OC(O)CC(O)O* dissociation into CC(O)O* and CO$_2$* on Ir(100) | harmonic transition-state theory on RPBE//rev-vdW-DF2 | 200 °C forward rate constant, log10(k/s⁻¹): 2.8 | 300 °C forward rate constant, log10(k/s⁻¹): 4.7 | 400 °C forward rate constant, log10(k/s⁻¹): 6.1 | log10 of the backward rate constant in site⁻¹ s⁻¹ at 300 °C and unit coverages: 6.3
bond scission of adsorbed CH$_2$CH(CH)O that gives CHCH(CH)O* and H* on rhodium (100) | harmonic transition-state theory on rev-vdW-DF2 (remark: this method missed its lab check on barriers) | 200 °C forward rate constant, log10(k/s⁻¹): 7.7 | 300 °C forward rate constant, log10(k/s⁻¹): 8.6 | 400 °C forward rate constant, log10(k/s⁻¹): 9.3 | log10 of the backward rate constant in site⁻¹ s⁻¹ at 300 °C and unit coverages: 8.1
CH$_3$OH* → CH$_3$* + OH* on the Mo(110) surface with 2.3 (Cp) nm⁻² preadsorbed, 1.75 nm² cell | harmonic transition-state theory on r2SCAN+rVV10//rev-vdW-DF2 (remark: the same calculation in rev-vdW-DF2 missed its lab check on clean surfaces' barriers) | 200 °C forward rate constant, log10(k/s⁻¹): 4.7 | 300 °C forward rate constant, log10(k/s⁻¹): 6.4 | 400 °C forward rate constant, log10(k/s⁻¹): 7.5 | log10 of the backward rate constant in site⁻¹ s⁻¹ at 300 °C and unit coverages: -12.6
reaction Ru(cymene)(chd)* → Ru(chd)* + cymene* on Ru(10-15) precovered with 5.9 O per nm², 1.69 nm² cell, chd: 1,3-cyclohexadiene, cymene: p-cymene | harmonic transition-state theory on rev-vdW-DF2 (remark: this method missed its lab check on clean surfaces' barriers; the layer rearranges into a higher form than its reference, and a lower one may exist; an adsorbate's ring lies on the surface, and has nearly left its metal; an adsorbed state may be short-lived; it may split as it lands; the barrier may be far too high, as the path may not begin at the reactant's lowest pose; the search may have missed a lower arrangement of the layer; the path may rise further; only an estimate, as no saddle converged; may be too fast, as any rise to the separated fragments isn't counted) | 200 °C forward rate constant, log10(k/s⁻¹): 5.8 | 300 °C forward rate constant, log10(k/s⁻¹): 7.1 | 400 °C forward rate constant, log10(k/s⁻¹): 8.0
surface decomposition of AlHI* to AlI* + H* on the Al termination of NiAl(100) | harmonic transition-state theory on RPBE//rev-vdW-DF2 | 200 °C forward rate constant, log10(k/s⁻¹): 9.9 | 300 °C forward rate constant, log10(k/s⁻¹): 10.5 | 400 °C forward rate constant, log10(k/s⁻¹): 10.9 | log10 of the backward rate constant in site⁻¹ s⁻¹ at 300 °C and unit coverages: 7.1
the reaction SiHCl3* → SiCl3* + H* on Ni/Si-terminated NiSi(111) precovered with 1.9 (Cp) per nm², 1.54 nm² cell | harmonic transition-state theory on optB88-vdW//rev-vdW-DF2 (remark: the same calculation in rev-vdW-DF2 missed its lab check on clean surfaces' barriers; the saddle is mainly another motion than the bond's breaking; may be too fast, as any rise to the separated fragments isn't counted) | 200 °C forward rate constant, log10(k/s⁻¹): 9.2 | 300 °C forward rate constant, log10(k/s⁻¹): 9.6 | 400 °C forward rate constant, log10(k/s⁻¹): 10.0 | base-10 logarithm of the reaction probability per incident gas molecule at 300 °C, if not blocked by the layer: -0.7